Formula & Case & Theory & Remark & Result \\
\hline
wz-GaN:Mg,Ge with 16.7% Mg and 16.7% Ge as percentages of all cation sites & cell and ions relaxed to zero stress, single Ga$_{32}$Mg$_8$Ge$_8$N$_{48}$ SQS cell & r2SCAN+rVV10 & not checked against measurements & √(C$_{33}$^D/ρ) 8.04 km/s \\
a-InGaZnO$_4$ (low density, 5.53 g/cc) & O atom (bonded to 1 In, 1 Ga and 1 Zn; 2.93 Å from the defect) at an O vacancy holding one H (charge -1; as H on metal; the missing O was bonded to 3 In and 1 Ga; nearest metals Zn at 1.4 Å, In at 1.8 Å, In at 2.3 Å, Ga at 3.0 Å and Ga at 3.5 Å) & HSE06 on r2SCAN geometries & such values missed their lab check; a learned potential made the glass; metals trap two of the electrons, and in HSE06 such forms are almost never as stable as charge +1; includes a lasting rearrangement of the glass & C_Q(¹⁷O) 4.77 MHz \\
the gas-phase protolysis Rh(CH2CHCH2)(CO)2 + HI → RhI(CO)2 + CH3CHCH2 & - & r2SCAN-D4//ωB97X-D3(BJ) & the same calculation in ωB97M-V missed its lab check on activation energies & enthalpy change at 298 K from the separated reactants to the singlet activated complex of step 1 of 2 2.6 kJ/mol \\
CO2 adsorbed on hydroxylated hexagonal La2O3(0001), with 10.0 OH per nm² & coverage 0.83 per nm², intact & r2SCAN+rVV10 & one of several forms of this termination; the surface is metastable, as it has a lower form; a bond of the surface opens & E$_{def}$(surface) 1.21 eV; adsorbate deformation energy 2.55 eV; E$_{int}$ between the deformed adsorbate and surface -5.29 eV; non-local van der Waals contribution to the adsorption energy -0.23 eV; ΔE$_{ZPE}$ on adsorption 0.05 eV; highest-frequency harmonic mode of the adsorbate 1610 cm-1 \\